Within r²SCAN, B2 ZrCo in Pm-3m is found to have an unenhanced Sommerfeld coefficient of 2.48 mJ/(mol K²).
the strontium europium silver antimonide SrEuAg2Sb2 in P-3m1 was studied in r²SCAN+rVV10, where its unenhanced Sommerfeld coefficient equals 1.32 mJ/(mol K²).